- hcp Tm in P63/mmc: r²SCAN net moment of the non-4f electrons 0.59 μB per formula unit, magnetization μ₀M without 4f moments 0.23 T, P(EF) in % without 4f magnetic moments -4